Simulation summary

crystal	space group	system	functional	result
Ti4TaFe5	P4/mmm	-	PBEsol+DMFT	largest lasting moment of a d shell in the paramagnet 0.411 μB; largest instantaneous moment of a d shell 1.706 μB; mass enhancement of the quasiparticles 1.482
Fe3Ni	Immm	-	PBEsol+DMFT	largest lasting moment of a d shell in the paramagnet 1.974 μB; largest instantaneous moment of a d shell 2.442 μB
La18Ir3Co2Ni	P-1	-	PBEsol+DMFT	largest lasting moment of a d shell in the paramagnet 0.081 μB; largest instantaneous moment of a d shell 1.398 μB; mass enhancement of the quasiparticles 1.020
MnNiSn (110)	F-43m	slab thickness = 10.2 Å	PBEsol+DMFT	largest lasting moment of a d shell in the paramagnet 3.889 μB; largest instantaneous moment of a d shell 3.975 μB